Crystal & System & Method & TS distance between the Si and Ge atoms that become bonded [Å] & TS distance between the Cl and H atoms that become bonded [Å] & R(Si-Cl) in the transition-state geometry, bond broken [Å] & R(Ge-H) in the transition-state geometry, bond broken [Å] & Lower limit of the transition-state imaginary frequency [cm⁻¹] \\
\hline
H-terminated Ge(001)-(2×1) & reaction SiHCl3(g) + H* → SiHCl2* + HCl(g) (exchange with a surface group; the two bonds swap partners) at a surface Ge atom, 2.56 nm² surface cell & r²SCAN+rVV10 & 2.78 & 1.87 & 2.85 & 1.85 & 570 \\